Calculated properties

Compound; Symmetry; System; Theory; Result
trigonal As1 Au1 La1; P3m1; -; GGA-PBEsol; "elastic tensor component C13 66.62 GPa; elastic tensor component C33 92.51 GPa; elastic tensor component C44 52.57 GPa; ν_H 0.288; longitudinal sound speed in the polycrystalline material 3.901 km s⁻¹; transverse wave speed c_T in a polycrystalline solid 2.128 km s⁻¹"
trigonal Mo2 S8 Ti1 V1; P3m1; Sc replacing Mo (site 1 of 2), substitution level 1/6; r2SCAN+D3(BJ); "lattice constant a 3.249 Å; lattice parameter c 24.15 Å; ⟨d⟩ from the doped site to its 6 NNs 2.528 Å; per-atom volume change ΔV/V_0 1.787 %"
orthorhombic Ga4 Sc1 Zr1; Imm2; -; r2SCAN+SOC; N(E) within ~0.2 eV of E_F 0.377 states/eV per atom
trigonal Hf3 S7 Se1 Zr1; P3m1; neutral S vacancy (site 3 of 7), cell size N_atoms = 36; DD-RSH-CAM; theoretical E_LUMO − E_HOMO 0.000 eV